Calculated properties

[PBEsol] monoclinic VW2Si6 [#12]: mean distance from Si to its 10 nearest neighbours = 2.596 Å